Calculated properties

| compound | space group | system | theory | substitution energy [eV] |
|---|---|---|---|---|
| Fe6CoNi5 | P4/mmm, no. 123 | Ru_Co, 1 in 4 | PBEsol | 0.52 |